First-principles data

F3Si (space group Fm-3m, No. 225) was studied in r2SCAN meta-GGA, where its formation energy per atom equals -2.71 eV atom⁻¹.
ScAgTe2 (space group P3m1) was studied in DFT-LDA, where its formation energy per atom equals -0.73 eV atom⁻¹.
Within PET-MAD-S 1.6 (machine-learned potential), B3V (space group R-3m, No. 166) is found to have a formation energy per atom of -0.48 eV atom⁻¹.
Cl3H3S2SeZr3 (space group Cm, No. 8) was studied in r2SCAN+D3(BJ), where its formation energy per atom equals -1.57 eV atom⁻¹.
Within r2SCAN meta-GGA, TaPt2Ag (space group P4/mmm) is found to have a formation energy per atom of -0.39 eV atom⁻¹.
Within DFT (PBEsol), MgRuZn (space group Imma, No. 74) is found to have a formation energy per atom of -0.08 eV atom⁻¹.
PdPtTi2 (space group P4/mmm, No. 123) was studied in MS-PBEl, where its formation energy per atom equals -0.81 eV atom⁻¹.
Within MACE-MPA-0 (machine-learned potential), Au2MgO4 (space group I41/a, No. 88) is found to have a formation energy per atom of -0.92 eV atom⁻¹.
Within HSE06 hybrid DFT, As4HgIn4Se (space group R3m, No. 160) is found to have a formation energy per atom of -0.36 eV atom⁻¹.
BrCl3Zn2 (space group Pmm2, No. 25) was studied in DFT-LDA, where its formation energy per atom equals -1.25 eV atom⁻¹.
N4Nb3Zr3 (space group R32, No. 155) was studied in DFT (PBEsol), where its formation energy per atom equals -1.39 eV atom⁻¹.
Within HSE06 hybrid DFT, InAsS4 (space group I-4) (remark: doubtful: it includes the strain energy of another functional's geometry) is found to have a formation energy per atom of -0.29 eV atom⁻¹.
Within DFT (PBEsol), NZr2 (space group P-31m, No. 162) is found to have a formation energy per atom of -1.33 eV atom⁻¹.
Al3AsNP (space group Imm2, No. 44) was studied in revTPSS, where its formation energy per atom equals -0.56 eV atom⁻¹.
M-NbO4Y was studied in SCAN+rVV10, where its formation energy per atom equals -3.60 eV atom⁻¹.
AsGeLaRu2 (space group I4mm, No. 107) was studied in optB86b-vdW, where its formation energy per atom equals -0.73 eV atom⁻¹.
Within DFT (PBEsol), AgAuIn (space group R-3m, No. 166) is found to have a formation energy per atom of -0.05 eV atom⁻¹.
Within HSE06 hybrid DFT, BeZn2STe2 (space group P63mc) is found to have a formation energy per atom of -0.65 eV atom⁻¹.
Within r2SCAN meta-GGA, CdCl6Cs2Sr (space group Fm-3m, No. 225) is found to have a formation energy per atom of -2.22 eV atom⁻¹.
Al4As2InP3 (space group Imm2, No. 44) was studied in rSCAN (remark: doubtful: it includes the strain energy of another functional's geometry), where its formation energy per atom equals -0.63 eV atom⁻¹.
tetradymite (Te2Bi2S) (space group R-3m) was studied in DFT-LDA, where its formation energy per atom equals -0.30 eV atom⁻¹.
Within HSE06 hybrid DFT, AlAsPSc (space group Cc, No. 9) is found to have a formation energy per atom of -0.85 eV atom⁻¹.
Within DFT (PBEsol), AlAuPd2 (space group P4/mmm, No. 123) is found to have a formation energy per atom of -0.63 eV atom⁻¹.
HfS4Si (space group I41/amd, No. 141) was studied in r2SCAN+D3(BJ), where its formation energy per atom equals -1.25 eV atom⁻¹.